Ag$_3$Au$_{12}$Sn in P4/mmm was studied in r2SCAN meta-GGA, where its minimum Ag–Au interatomic distance equals 2.90 Å, its smallest gold–gold separation d$_{min}$ equals 2.90 Å and its minimum Au–Sn interatomic distance equals 2.94 Å. Y$_4$Nb$_2$Sn$_3$C$_3$ in C2/c was studied in r2SCAN meta-GGA, where its minimum Nb–C interatomic distance equals 2.16 Å, its minimum Y–C interatomic distance equals 2.47 Å and its smallest tin–tin separation d$_{min}$ equals 2.97 Å.